DFT results

PBEsol ΔSCF on r2SCAN+rVV10 geometries predicts that an F atom (bonded to 2 Hf of the surface) of reacted F2 (split into 2 × F (on Hf)) on a-HfO₂ with F coverage of 6.7 nm⁻² (areal coverage of 0.84 per square nanometer) (remark: not checked against measurements; one small patch, and a learned potential made the glass; the surface is metastable, as it has a lower form; other products may be lower) has a F 1s binding energy shift relative to F bonded to F in gas-phase F₂ of -6.76 eV.